r²SCAN+rVV10 gives orthorhombic Zr2NiSb (space group Amm2, no. 38) a V/N of 19.6 Å³ per atom.
r²SCAN+D3(BJ) gives monoclinic HfTa2Pt2S10 (space group C2/m, no. 12) ((100) biaxial strain, ε = -0.75%) a V/N of 19.9 Å³ per atom.
HSE06 predicts that rhombohedral CdMn2SnO6 (space group R3, no. 146) has a V/N of 11.5 Å³ per atom.
HSE06 predicts that orthorhombic Al3BAs4 (space group Pmm2, no. 25) has a computed band gap of 1.49 eV.